Calculated properties

According to RPBE//r2SCAN+rVV10, the reaction BH3(g) → BH2* + H* (dissociative adsorption; BH2 goes to the Ge atom and H to the Si atom) at the two atoms of one dimer (bare Si and bare Ge) on Si(001)-(2×1) with all other surface sites capped by H (periodic surface cell, 2.36 nm²) (remark: r2SCAN+rVV10 missed its lab check on barriers; other bonds change too) has a reverse activation energy of 0.27 eV.

According to r2SCAN+rVV10, the etch step (*Si)SiF3 + H2O(g) → *SiH + SiF3(OH)(g) (H2O breaking the last Si-Si back bond; once the site has reacted with 2 F2) on F/Si(100)-(2×1) with F-Si-Si-F dimers (supercell cross-section 1.18 nm²) (remark: this method missed its lab check on barriers; a higher saddle may lie on the way; may include the relief of strain in an etched pit; the saddle covers only a later part of the step; the saddle covers only part of the step) has an E(TS) − E(adsorbed products) of 1.98 eV.

According to HSE06-D3(BJ)//r2SCAN+rVV10, the etch step (*O)3Zr(OH) + HF(g) + H2O(g) → (*O)3ZrF + H2O(g) + H2O(g) (HF replacing OH, with H2O as the proton's relay; Zr in place of the reacting Si atom) on hydroxylated (101) face of α-cristobalite (SiO₂) bearing 4.9 Q³ silanols per nm² (supercell cross-section 1.63 nm²) (remark: r2SCAN+rVV10 missed its lab check on barriers; a barrierless path may exist; a higher saddle may lie on the way; the saddle covers only a later part of the step; the saddle covers only part of the step; the saddle may be that of another motion) has an E(TS) − E(adsorbed products) of 0.04 eV.